Co diffusion along the (21-31) twin boundary in hcp Ru | DFT (r2SCAN) (remark: this method missed its lab check) | diffusion barrier of the Co_RuV_Ru pair along [-12-1-3]: 1.51 eV | migration barrier of the pair of substitutional Co and a vacancy on Ru sites (in the plane, perpendicular to [-12-1-3]): 1.96 eV | barrier to cobalt migration by an interstitial or interstitialcy mechanism along [-12-1-3]: 1.38 eV | migration barrier of the Co interstitial or interstitialcy (in the plane, perpendicular to [-12-1-3]): 1.97 eV